Calculated properties

According to r2SCAN with half a core hole, an O atom (neighbours Ga at 1.85 Å (which has 4 O), Zn at 1.92 Å (4 O), In at 2.14 Å (5 O), Zn at 2.42 Å (3 O); 2.54 Å from the defect) at an O vacancy (charge 0; the missing O was bonded to 1 Ga and 2 Zn; nearest metals Zn at 1.7 Å, Ga at 1.9 Å, Zn at 2.5 Å, Zn at 3.3 Å and Ga at 3.8 Å) in low-density amorphous InGaZnO4 (5.53 g/cm³) (1 eV broadening, energy scale calibrated to ZnO's measured peak) (remark: not checked against measurements; a learned potential made the glass; it may ionize in a larger cell) has an absolute height of the 1st of 3 peaks in the oxygen K-edge absorption spectrum of 1.21 Mb, a σ_peak (O K-edge, 2nd of 3 peaks) of 0.90 Mb and a maximum cross-section of the 3rd of 3 peaks in the O K-edge absorption spectrum of 0.52 Mb.